First-principles data

amorphous SiO2 with 4.1 OH per nm², trimethylaluminium adsorbed, 1.45 nm² cell
functional: transition-state theory on optB88-vdW//r2SCAN+rVV10
remark: not checked against measurements; one patch of a glass that a learned potential made; the slab has a lower form
Arrhenius activation energy of molecular desorption (250 °C): 0.99 eV
log10 of the rate constant of molecular desorption in s⁻¹ (150 °C): 6.4
log10 of the rate constant of molecular desorption in s⁻¹ (250 °C): 8.7
log10 of the rate constant of molecular desorption in s⁻¹ (350 °C): 10.2
log10 of the rate constant of molecular desorption in s⁻¹ (450 °C): 11.3

amorphous Al$_2$O$_3$ film surface with an areal OH density of 7.2/nm², acetylacetone (enol) adsorbed, supercell area of 1.11 nm²
functional: transition-state theory on ωB97M-V//r2SCAN+rVV10
remark: not checked against measurements; one patch of a glass that a learned potential made; the slab has a lower form
Arrhenius activation energy of molecular desorption (250 °C): 1.38 eV
log10 of the rate constant of molecular desorption in s⁻¹ (150 °C): 2.4
log10 of the rate constant of molecular desorption in s⁻¹ (250 °C): 5.6
log10 of the rate constant of molecular desorption in s⁻¹ (350 °C): 7.7
log10 of the rate constant of molecular desorption in s⁻¹ (450 °C): 9.2

TiN(111) with θ(O) = 1 at the next N sites and θ(H) = 1/3 on top of the O, tetrakis(dimethylamido)molybdenum adsorbed, supercell area of 0.93 nm²
functional: transition-state theory on r2SCAN+rVV10
remark: not checked against measurements; a lower, reacted state exists
Arrhenius activation energy of molecular desorption (250 °C): 1.07 eV
log10 of the prefactor of molecular desorption in s⁻¹ (250 °C): 18.0
log10 of the rate constant of molecular desorption in s⁻¹ (150 °C): 5.2
log10 of the rate constant of molecular desorption in s⁻¹ (250 °C): 7.7
log10 of the rate constant of molecular desorption in s⁻¹ (350 °C): 9.3
log10 of the rate constant of molecular desorption in s⁻¹ (450 °C): 10.5

clean ruthenium (0001) surface, (1,3-cyclohexadiene)(p-cymene)ruthenium adsorbed, supercell area of 1.01 nm²
functional: transition-state theory on optB88-vdW//r2SCAN+rVV10
remark: not checked against measurements; crowded by its periodic images; the adsorbed molecule has a nearly broken bond
Arrhenius activation energy of molecular desorption (250 °C): 2.83 eV
log10 of the rate constant of molecular desorption in s⁻¹ (150 °C): -14.4
log10 of the rate constant of molecular desorption in s⁻¹ (250 °C): -7.9
log10 of the rate constant of molecular desorption in s⁻¹ (350 °C): -3.6
log10 of the rate constant of molecular desorption in s⁻¹ (450 °C): -0.4

amorphous Ta$_2$O$_5$ film surface with an areal OH density of 4.7/nm², methoxo(methyl)bis(methylcyclopentadienyl)hafnium adsorbed, supercell area of 1.27 nm²
functional: transition-state theory on r2SCAN+rVV10
remark: not checked against measurements; one patch of a glass that a learned potential made; the adsorbed molecule has a nearly broken bond; the slab has a lower form
Arrhenius activation energy of molecular desorption (250 °C): 1.79 eV
log10 of the prefactor of molecular desorption in s⁻¹ (250 °C): 21.8
log10 of the rate constant of molecular desorption in s⁻¹ (150 °C): 0.4
log10 of the rate constant of molecular desorption in s⁻¹ (250 °C): 4.5
log10 of the rate constant of molecular desorption in s⁻¹ (350 °C): 7.2
log10 of the rate constant of molecular desorption in s⁻¹ (450 °C): 9.2

clean molybdenum (110) surface, MoCl5 adsorbed on a full inhibitor layer of butylphosphonic acid (bound by BuPO3H2 → PC4H10O3* + ½ H2; 5.9 per nm²), less one molecule per cell,, supercell area of 1.54 nm²
functional: transition-state theory on rev-vdW-DF2//r2SCAN+rVV10
remark: not checked against measurements; each molecule is taken to wait as the bound ion; the adsorbed precursor is ionized, so this holds only at about one per cell; the reference layer relaxed to a lower form; with estimated vibrations
Arrhenius activation energy of molecular desorption (400 °C): 1.69 eV
log10 of the rate constant of molecular desorption in s⁻¹ (250 °C): 0.5
log10 of the rate constant of molecular desorption in s⁻¹ (400 °C): 4.2
log10 of the rate constant of molecular desorption in s⁻¹ (550 °C): 6.5

clean tungsten (110) surface, Mo(CO)6 adsorbed on a full inhibitor layer of butylphosphonic acid (bound by BuPO3H2 → PC4H10O3* + ½ H2; 5.4 per nm²), less one molecule per cell,, supercell area of 1.48 nm²
functional: transition-state theory on r2SCAN+rVV10
remark: not checked against measurements; the reference layer relaxed to a lower form; with estimated vibrations
Arrhenius activation energy of molecular desorption (250 °C): 0.43 eV
log10 of the prefactor of molecular desorption in s⁻¹ (250 °C): 16.4
log10 of the rate constant of molecular desorption in s⁻¹ (150 °C): 11.3
log10 of the rate constant of molecular desorption in s⁻¹ (250 °C): 12.3
log10 of the rate constant of molecular desorption in s⁻¹ (350 °C): 13.0

amorphous HfO$_2$ film surface with an areal OH density of 6.7/nm², ethanethiol adsorbed, supercell area of 1.19 nm²
functional: transition-state theory on r2SCAN+rVV10
remark: not checked against measurements; one patch of a glass that a learned potential made
Arrhenius activation energy of molecular desorption (250 °C): 0.84 eV
log10 of the prefactor of molecular desorption in s⁻¹ (250 °C): 16.9
log10 of the rate constant of molecular desorption in s⁻¹ (150 °C): 6.8
log10 of the rate constant of molecular desorption in s⁻¹ (250 °C): 8.7
log10 of the rate constant of molecular desorption in s⁻¹ (350 °C): 10.0
log10 of the rate constant of molecular desorption in s⁻¹ (450 °C): 10.9